Crystal & Functional & Remark & Relative energy E_rel vs. the CsCl-type polymorph [meV/atom] \\
\hline
L10 FeNi & LDA (VWN) & doubtful: it includes the strain energy of another functional's geometry & -179.2 \\